Computed values

CeIn in P4/mmm by LDA => net magnetization 0.0 μB/atom
YCuS₂ in R3m by r2SCAN => volumetric mass density 4.27 g/cc, energy above the convex hull of competing phases 85 meV/atom, crystal binding energy relative to isolated atoms 5.00 eV/atom